First-principles data

Task: estimate the DFT-r2SCAN result for a self-trapped electron polaron in Pb4Zr3TiO12 in P1.
Answer: self-trapping energy E_ST 0.60 eV, trap level below the conduction band edge 1.40 eV and lattice distortion energy 0.80 eV

Task: estimate the DFT-r2SCAN result for a (0001)-oriented Mg2Ni3P surface in R-3m (terminated by Mg over 3 Ni).
Answer: vacuum work function 3.12 eV

Q: What does r²SCAN+rVV10 give for the (111) surface of SbSe2 in C2/m (ending in Se over Se and Sb)?
A: The perpendicular relaxation of the outermost selenium atoms away from the slab's central plane is 0.12 Å.

Q: What does r²SCAN+rVV10 give for La4Se2Cl3 in P-3m1?
A: The exfoliation energy is 14.0 meV Å⁻², the per-atom exfoliation energy is 24 meV/atom, the exfoliation energy relative to a lower-energy bulk stacking is 15.8 meV Å⁻², the N(E_F) of the monolayer is 0.45 per eV per atom and the Φ_monolayer is 3.67 eV.

Q: What does r²SCAN with HSE06 band edges give for Sn_In in ordered In0.5Al0.5N in Pmc2_1 (in equilibrium with the host's decomposition products)?
A: The defect formation enthalpy with the Fermi energy at midgap is -0.37 eV.

Q: What does r²SCAN+rVV10 give for the (110) surface of SnTe in Pm-3m (ending in SnTe over SnTe)?
A: The direction-averaged surface stress (tensile positive) is -0.2 N/m.

Q: What does DFT-r2SCAN give for a (010)-oriented SrAl2S4 surface in Fddd (terminated by half a plane of Sr over S, from the bulk band edges)?
A: The ionization potential (IP) is 6.24 eV.

Q: What does DFT-r2SCAN give for a (100)-oriented MnFe3B4 surface in Pm (terminated by MnB over FeB and, on the other side, terminated by FeB over FeB and FeB)?
A: The mean surface energy γ is 2.56 J/m² and the isotropic part of the mean tensile surface stress is 2.5 N/m.

Q: What does DFT-r2SCAN give for a (001)-oriented Rb2ZnH4 surface in Pnma (terminated by Rb over 2 H)?
A: The γ_surf is 0.21 J/m².

Task: estimate the r²SCAN+rVV10 result for a (010)-oriented ordered Sn0.25Ge0.75Te surface in Pmn2_1 (terminated by Ge over SnTe4, from the bulk band edges).
Answer: electron affinity χ 3.73 eV

Q: What does r²SCAN+rVV10 with HSE06 band edges give for La_Ca in Ca8AsP3I4 in R-3m (growth environment most conducive to this defect, lattice site 6c (0, 0, 0.27)) (remark: further charges may be stable)?
A: The energy of formation for net charge +1 with the electron chemical potential at the VBM is -1.44 eV.

Q: What does DFT-r2SCAN give for the (111) surface of Sr2Rh4PtB4 in Fmmm (ending in half a plane of Rh over Sr)?
A: The vacuum work function is 3.04 eV.